According to HISS, the (001) Mo₆Nb₅Ti surface (Immm, #71) (13.5 Å film) has a theoretical band gap E_g of 0.0 eV. At the r2SCAN meta-GGA level, the (11-20) surface of SrCaAu2Ga2 (P-3m1) (4.6 Å film) shows a specific surface energy of 0.9 J m⁻². At the r2SCAN meta-GGA level, a vanadium-for-S substitution in magnesium sulphate (I-4, #82) (1 in 4) shows an optical reflectance for 589 nm light of 5.346 %, a refractive index at 589 nm of 1.600, an extinction coefficient k at 589 nm of 0.036, a refractive index at 193 nm of 1.517 and an extinction coefficient k at 193 nm of 0.176. According to DFT (PBEsol), a Rh-for-Si substitution in β-lutetium pyrosilicate (1 in 6) has a theoretical E_gap (HOMO-LUMO) of 0.610 eV. According to MACE-MPA-0+D3(BJ) (machine-learned potential), the (100) surface of AgTaO3 (P4/mbm) (8.3 Å film) has a specific surface energy of 1.3 J m⁻². At the r²SCAN+rVV10 level, NbTi₄N₄ (I4/m, #87) shows a ΔE_f of -1.8 eV per atom. According to HSE06 hybrid DFT, the (110) PtCo₂ surface (I4/mmm, #139) (7.4 Å film) has a density of states within about 0.2 eV of the Fermi energy of 0.271 states/eV per atom, a spin polarisation near the Fermi level of -26.58 % and a maximum local spin moment of 2.298 Bohr magnetons. At the DFT (PBEsol) level, the (110) NbTi₂C₂N surface (I4mm, #107) (13.0 Å film) shows a density of states within about 0.2 eV of the Fermi energy of 0.357 states/eV per atom. According to DFT (PBEsol), the (001) surface of Rh2Ga5 (C2/c) (7.1 Å film) has a mean distance to the closest neighbouring atom of 2.489 Å, a film thickness (nucleus to nucleus) of 5.919 Å and a smallest interatomic separation of 2.472 Å. At the SCAN+rVV10 level, Bi substituting for As in TaAs (I41md) (1 in 18) (remark: doubtful: it includes the strain energy of another functional's geometry) shows a substitution energy of 2.9 eV. At the rMS-RPBEl level, NiZrSi (I4/mmm, #139) shows an atomic volume of 15 Å^3/atom. According to SevenNet-0 (machine-learned potential), NbGaSrO₅ (C2/c, #15) has a modulus of rigidity (Hill average) of 48.14 GPa, a Young's modulus E in the Hill approximation of 124.5 GPa, a Γ-point frequency of the computational cell's topmost phonon branch of 813.9 cm-1, a Poisson's ratio from the Hill-averaged bulk and shear moduli of 0.293, a polycrystalline P-wave velocity of 5.842 km s⁻¹ and a transverse elastic wave velocity in the polycrystal of 3.161 km s⁻¹. At the HSE06 hybrid DFT level, the (100) Zn₃Cd₂S₂Se₃ surface (Imm2, #44) (4.0 Å film) shows an electron affinity (EA) of 3.2 eV. According to revPBE0, K2PdCd2Cl8 (C2/m) has a theoretical band gap E_g of 4.2 eV. At the r2SCAN meta-GGA level, Ni3PtSi8 (Pm-3m) shows an incompressibility of 161 GPa. According to r²SCAN+D3(BJ), a neutral Mo vacancy (next to 1 S, 2 Se and 3 Te) in a sheet of Mo2SSeTe2 (36-atom cell) (remark: doubtful) has an electron affinity (EA) of 4.8 eV. At the BEEF-vdW level, the (100) InK₃Br₄ surface (I4/mmm, #139) (16.3 Å film) shows an electron affinity (EA) of 2.2 eV. According to TASK, the (100) surface of Cd2HgSSe2 (I-4m2) (6.4 Å film) has a VBM depth below vacuum of 5.7 eV. At the PET-MAD-S 1.6 (machine-learned potential) level, a neutral missing Al atom (next to 6 Al and 8 Ru) in Al₆Cu₂IrRu₃ (P4/mmm, #123) (48-atom cell, from the pure elements) shows a defect formation energy of 4.7 eV. According to DFT-LDA, the (111) ReRb₂I₆ surface (Fm-3m, #225) (6.5 Å film) (remark: not the ground state) has an electron affinity (EA) of 4.8 eV. According to HSE12s, the (110) surface of K3CrH6 (Fm-3m) (8.9 Å film) has a VBM depth below vacuum of 5.4 eV. At the PET-OMat-S (machine-learned potential) level, a neutral interstitial Cu atom in CsB₃H₃ (Fm-3m, #225) (28-atom cell, from the pure elements) shows a defect formation energy of 2.0 eV. At the DFT (PBEsol) level, Nb2Co3Ge (P63/mmc) shows a ΔE_f of -0.4 eV per atom. According to HSE06 hybrid DFT, Cs substituting for Rb in RbCu2VS4 (Ama2) (1 in 4) has a length of lattice vector a of 7.555 Å, a b lattice parameter of 18.77 Å, a c of 5.451 Å, an average distance from the impurity site to the 19 nearest atoms of 3.984 Å and a lattice volume change on a per-atom basis of 1.459 %.